Relaxed structures from a DFT study of these cases:
- the Cl-O pair (Cl off-centre on a vacant Al site and interstitial O) in CuAl2 (I4/mcm); θ phase structure, 96-site supercell
- Cl off-centre on a vacant Al site in CuAl2 (I4/mcm); θ phase structure, 96-site supercell
- interstitial O in CuAl2 (I4/mcm); θ phase structure, 96-site supercell

They can include metastable forms, forms that only their symmetry keeps from distorting, and reference structures, such as a clean host or a free molecule. Many lattices were held, and may come from another functional. Learned potentials proposed many of the starting structures, and made any amorphous part.

A supercell with Cl in place of Al and interstitial O (63 Al, 1 Cl, 32 Cu and 1 O atoms), relaxed in r2SCAN:
97
Lattice="0 -11.9845 0 11.9845 0 0 -5.9923 -5.9923 9.5887" pbc="T T T"
Al 3.944 -11.037 0.005
Al 6.934 -9.973 0.017
Al 5.008 -8.046 0.017
Al 0.934 -3.986 0.008
Al 10.995 -2.062 0.008
Cl 9.339 -5.641 0.972
Cu 0.002 -12.007 1.181
Cu 5.972 -11.983 1.207
Cu 2.998 -9.009 1.207
Cu 8.993 -9.023 1.199
Cu 0.138 -6.044 1.192
Cu 5.958 -5.988 1.199
Cu 2.974 -2.995 1.181
Cu 8.937 -2.858 1.192
Al 3.948 -12.934 2.398
Al 9.958 -12.911 2.42
Al 8.04 -11.053 2.371
Al 2.047 -11.032 2.398
Al -0.94 -9.988 2.387
Al 5.022 -9.958 2.399
Al 0.993 -8.08 2.418
Al 6.909 -8.071 2.41
Al 3.927 -6.94 2.371
Al 2.069 -5.022 2.42
Al 4.993 -3.936 2.387
Al 1.036 -1.96 2.391
Al 6.9 -2.003 2.418
Al 10.266 -7.275 2.455
Al 7.706 -4.715 2.455
Al -0.831 -3.827 2.483
Cu 0.01 -11.979 3.593
Cu 5.993 -11.944 3.614
Cu 3.037 -8.988 3.614
Cu 8.96 -8.983 3.609
Cu 0.01 -5.976 3.583
Cu 5.998 -6.021 3.609
Cu 3.002 -2.986 3.593
Cu 9.005 -2.987 3.583
Al 8.131 -6.85 4.746
Al -0.943 -14.019 4.79
Al 5.006 -13.998 4.788
Al 2.024 -12.957 4.814
Al 8.047 -12.95 4.792
Al 3.896 -11.085 4.763
Al -2.029 -11.049 4.792
Al 0.982 -9.975 4.788
Al 2.031 -6.934 4.792
Al -1.998 -4.994 4.774
Al 3.932 -5.025 4.792
Al 0.962 -3.94 4.79
Al 7.077 -10.071 4.865
Al -0.867 -8.074 4.894
Al 4.91 -7.903 4.865
Al 6.906 -3.863 4.894
Cu -2.977 -14.982 5.986
Cu 2.989 -14.971 5.987
Cu 0.009 -11.992 5.987
Cu 6.009 -12.038 6.003
Cu -2.92 -8.996 5.987
Cu 2.942 -8.972 6.003
O 5.982 -8.999 6.016
Cu -0.002 -5.973 5.986
Cu 5.985 -5.916 5.987
Al 0.904 -14.077 7.12
Al 7.092 -7.889 7.093
Al -0.972 -15.953 7.191
Al 5.025 -15.926 7.195
Al 6.981 -14.048 7.191
Al -1.98 -13 7.189
Al 3.957 -12.931 7.185
Al -3.849 -11.133 7.212
Al 2.05 -11.024 7.185
Al 4.896 -10.085 7.235
Al -0.946 -9.956 7.195
Al 0.933 -8 7.191
Al -2.034 -6.942 7.177
Al 3.847 -6.845 7.212
Al -3.946 -5.03 7.177
Al 1.981 -4.976 7.189
Cu -2.982 -15.01 8.39
Cu 3 -14.964 8.383
Cu 0.017 -11.98 8.383
Cu 6.047 -12.01 8.379
Cu -3.06 -9.006 8.371
Cu 2.971 -8.934 8.379
Cu 5.974 -6.056 8.371
Cu -0.029 -5.978 8.39
Al 5.136 -14.121 9.513
Al 1.794 -13.186 9.543
Al 0.86 -9.845 9.513
Al 3.967 -17.02 9.58
Al -4.996 -16.005 9.577
Al -3.895 -12.97 9.565
Al -2.039 -11.013 9.58
Al -1.024 -7.992 9.577
Al -3.934 -6.93 9.581
Al 2.011 -6.891 9.565
